Simulation summary

Crystal; Space group; System; Method; Remark; Only thermodynamically stable charge state [e]
alpha-SnO; -; complex of F replacing O and In replacing Sn; HSE06 hybrid DFT; shallow levels aren't counted; 0
wurtzite GaN; P63mc; In on Ga's site next to interstitial Be; HSE06 hybrid DFT; shallow levels aren't counted; 2
zinc-blende GaAs; F-43m; In on Ga's site; HSE06 hybrid DFT; shallow levels aren't counted; 0
zincite (ZnO); -; complex of Mg replacing Zn and a H interstitial defect; HSE06 hybrid DFT; shallow levels aren't counted; 1
α-Ge; -; O interstitial defect; HSE06 hybrid DFT; shallow levels aren't counted; 0